## (CH₃)₂NNH₂ adsorbate on Ru(0001) precovered with acetylacetonate (acac) at an areal density of 2.5 nm⁻², 1.59 nm² cell, acac: acetylacetonate
r2SCAN+rVV10//rev-vdW-DF2 results
remark: the same calculation in rev-vdW-DF2 missed its lab check on clean surfaces
binding energy to the surface (negative if bound): -1.21 eV

## HCOOH adsorbate on Mo(110) precovered with acetylacetonate (acac) at an areal density of 2.3 nm⁻², 1.75 nm² cell, acac: acetylacetonate
rev-vdW-DF2 results
remark: this method missed its lab check on clean surfaces; the layer has a lower arrangement that the search missed
binding energy to the surface (negative if bound): -1.19 eV